First-principles data

When IrRhZnAl (P-43m) is calculated with MACE-MPA-0 (machine-learned potential), the longitudinal wave velocity of the polycrystalline aggregate is 5.319 km s⁻¹, the isotropic aggregate VS is 2.925 km s⁻¹ and the ΘD (elastic) is 405.7 K.

When a neutral V vacancy in NbVFe2 (P4/mmm) (32-atom cell) is calculated with r2SCAN (remark: doubtful), the average displacement of first-nearest-neighbor atoms away from the defect site is -0.060 Å and the maximum atomic displacement in the host lattice is 0.061 Å.

We ran HISS on arsenic replacing germanium (AsGe) in a sheet of GeSbTe3 (As doping level: 14.3%) (remark: doubtful) and found that its work function Φ is 5.20 eV.

When SrCa3Au6Ag2 (F222) is calculated with r2SCAN, the density of states N(E) averaged over approximately EF ± 0.4 eV is 0.333 states/eV per atom.